Simulation summary

clean Cu(111) single-crystal surface, ordered monolayer of the thiol C4H10S (R-SH → RS* + ½ H2, R = butyl), 4.55 molecules per square nanometre, with 1 in the computational cell / rev-vdW-DF2 (remark: not checked against measurements; without the metal adatoms that real thiolates bind) / monolayer formation energy per molecule from the uncoated substrate and the vapor (negative values favorable) -1.37 eV / ΔE$_{rxn}$ per unit area (vs uncoated surface + gas, negative if exothermic) -6.3 eV/nm²
reaction Ni(CH2CHCH)* → Ni* + CH2CHCH* on Al/Ni-terminated NiAl(110) precovered with 6.4 Al(CH3) per nm², simulation cell of 0.94 nm² in the surface plane / harmonic transition-state theory on rev-vdW-DF2 (remark: this method missed its lab check on clean surfaces' barriers; the layer rearranges into a higher form than its reference, and a lower one may exist; an adsorbed state may be short-lived; the barrier may be far too high, as the path may not begin at the reactant's lowest pose; the saddle has no imaginary mode on a rigid slab; the barrier may be too low, as DFT didn't follow the whole path) / log10 of the forward rate constant in s⁻¹ at 200 °C 2.3 / log10 of the forward rate constant in s⁻¹ at 300 °C 4.1 / log10 of the forward rate constant in s⁻¹ at 400 °C 5.4 / log₁₀(k_−1/s⁻¹), reverse step, per site with θ = 1 for each reacting adsorbate, T = 300 °C 1.6
hydroxylated monoclinic ZrO2(-111), with 4.5 bridging OH per nm², reaction Mo(PhEt)2 → Mo(PhEt)* + PhEt (Mo(PhEt)2 = bis(ethylbenzene)molybdenum), 1.33 nm² cell / rev-vdW-DF2//r2SCAN+rVV10 (remark: not checked against measurements) / overall energy change of reaction from isolated reactants to isolated products 0.10 eV
near-interfacial V_O in an amorphous HfO$_2$/In$_3$GaZn$_2$O$_8$ bilayer, both layers amorphous, at a depth of 5.5 Å in amorphous In$_3$GaZn$_2$O$_8$ from interface 2, with 1 Ga, 1 In and 1 Zn nearest neighbors / HSE06 hybrid DFT (remark: one site in one model; one charge is only metastable; the glass itself may hold the carrier; a nearby site is lower; a lower state of another sort isn't counted; not converged with the cell's size; a lower structure may be missing; this method missed its lab check; includes rebonding) / ΔQ (+2/0) 17.7 amu^½ Å
amorphous AlF$_3$, reaction Al(C2H5)* + F* + Zn(C2H5)2(g) → Al(C2H5)2* + ZnF(C2H5)(g) at a top Al atom (originally bonded to 5 F), lateral cell area of 1.39 nm² / HSE06-D3(BJ)//r2SCAN+rVV10 (remark: not checked against measurements; a state may be metastable; one site of one small amorphous model) / ligand uptake energy (negative = exothermic) 1.68 eV
cuprous oxide (Cu$_2$O) (Pn$\bar{3}$m, no. 224), Ga atom occupying a Cu lattice site / HSE06 hybrid DFT (remark: spin-orbit coupling matters here, and is left out) / charge-state transition level (+/0) referenced to the VBM 0.76 eV / charge-state transition level (+/0) under the CBM 1.27 eV
free pair of neutral lithium and ruthenium atoms, lowest-energy state found, separate α and β spatial orbitals / scalar-relativistic r2SCAN / net number of unpaired spins at a separation of 1.5 Å 3 / net number of unpaired spins at a separation of 1.6 Å 3 / net number of unpaired spins at a separation of 1.8 Å 3 / net number of unpaired spins at a separation of 2 Å 3
Si(110) with all other surface sites terminated by H, reaction SiCl3* + H* → SiCl2* + HCl(g) (elimination from an adsorbed fragment; the group's Cl leaves with the other site's H, and its Si atom bonds to that site) at two bonded surface atoms (Ge-SiCl3 and Ge-H), periodic cell with a 1.25 nm² cross section / r2SCAN+rVV10 / zero-point correction to the reaction energy (to the separated products) -0.06 eV
an adlayer of atomic I on Si-terminated CoSi2(111), 1.12 nm² cell / optB88-vdW//rev-vdW-DF2 (remark: not checked against measurements) / average formation energy per adsorbate at a coverage of 6.3 nm⁻², relative to gas-phase I2 -1.19 eV / average formation energy per adsorbate at a coverage of 7.2 nm⁻², relative to gas-phase I2 -1.13 eV / average formation energy per adsorbate at a coverage of 8.1 nm⁻², relative to gas-phase I2 -1.09 eV
Si(111), with one H on each top Si atom, etch step (*Si)3Si• + HCl(g) → (*Si)3SiCl + H(g) (the dangling bond taking Cl from HCl), 1.15 nm² cell / HSE06-D3(BJ)//r2SCAN+rVV10 (remark: its k-points omit Γ, so the gap may be too wide) / calculated band gap of the thin slab before the reaction step, including surface states 1.50 eV / slab valence band maximum (VBM) including surface states, relative to vacuum, before reaction -5.30 eV / energy of the lowest unoccupied state of the initial slab, referenced to vacuum -3.80 eV / calculated E$_{gap}$ (thin slab, incl. surface states, TS) 1.83 eV / calculated post-step slab gap (thin slab, incl. surface states, free of gaseous products) 1.85 eV / E$_{HOMO}$ of the reacted slab (E$_{vac}$ = 0, any gas product removed) -5.50 eV
InP(110) + 12.2 F/nm² (adsorbed on the bare surface), reaction F(g) → F(surface), lateral cell area of 1.47 nm² / rev-vdW-DF2//r2SCAN+rVV10 (remark: r2SCAN+rVV10 missed its lab check on metals; a rebuilt layer, which a real surface needn't reach) / mean differential reaction energy over the range from zero to this coverage -4.46 eV
SiOCH modeled as methylated amorphous SiO$_2$ with 2.8 Si-CH$_3$ and 1.4 OH groups per nm², following O-H* + MoOF$_4$ → O-MoOF$_3$* + HF, reaction MoOF3* + H2 → MoHF3(OH)*, cell footprint 1.45 nm², gas pressure set to 10 Pa / transition-state theory on optB88-vdW//r2SCAN+rVV10 (remark: not checked against measurements; one patch of a glass that a learned potential made; the adsorbed and transition states count from slightly different forms of the surface; the reference surface relaxed to a lower form; the slab may have a lower form; with estimated vibrations) / log10 k$_{fwd}$ (k$_{fwd}$ in s⁻¹, adsorbed reactant) at 250 °C -9.6
arsenic-doped 2H-MoS$_2$ (P63/mmc) at a doping concentration of 2.3×10²¹ cm⁻³ (6.25% of S sites), layered bulk, neutral dopants in a periodic supercell, undoped r2SCAN+rVV10 lattice parameters, without SOC / r2SCAN on r2SCAN+rVV10 geometries (remark: the same calculation in HSE06 missed its lab check) / calculated hole-induced band gap change in the pristine host (jellium model, equal carrier density) 0.022 eV / hole optical effective mass (undoped host, same hole concentration, jellium background) 0.977 m_e / unscreened plasma energy of the undoped host at the same hole concentration with a jellium background 1.80 eV
splitting of adsorbed SiF into fluorine and silicon adatoms on the PtSi(011) face terminated by its silicon layer (axes chosen so that b < a < c) / harmonic transition-state theory on optB88-vdW//rev-vdW-DF2 (remark: the same calculation in rev-vdW-DF2 missed its lab check on barriers) / log10 of the forward rate constant in s⁻¹ at 200 °C 4.8 / log10 of the forward rate constant in s⁻¹ at 300 °C 6.2 / log10 of the forward rate constant in s⁻¹ at 400 °C 7.2 / log₁₀(k_−1/s⁻¹), reverse step, per site with θ = 1 for each reacting adsorbate, T = 300 °C 3.9
O in place of one Si atom 4.4 Å below the Si-terminated tetragonal WSi2(112) surface, O relaxes off the site / BEEF-vdW on rescaled rev-vdW-DF2 geometries (remark: the same calculation in rev-vdW-DF2 missed its lab check on pure metals) / substitution energy ΔE$_{sub}$ (O reservoir: H$_2$O gas minus H$_2$, Si reservoir: solid Si) 3.58 eV
2-atom molybdenum cluster supported on bare β-Mo$_2$N(001), most stable configuration found, no reaction with the surface / r2SCAN+rVV10 (remark: this method missed its lab check; rests on an intact structure that is metastable against reacting with the surface; the program warned about an electronic state; the slab's magnetism may be an artefact) / −E$_{form}$ per atom of the adsorbed cluster, relative to isolated adatoms (positive = stable) 0.40 eV / adatom detachment energy (one atom, final state an isolated adatom) 0.79 eV / E$_{form}$ per atom (vs. bulk metal) 1.99 eV / per-atom atomization energy of the supported cluster, to free atoms and the bare surface 4.00 eV